Simulation summary

atomic Cl adsorbed on bare rutile GeO2(110), coverage 0.93 per nm² by r²SCAN+rVV10 => shortest adsorbate–surface Cl–Ge distance 2.35 Å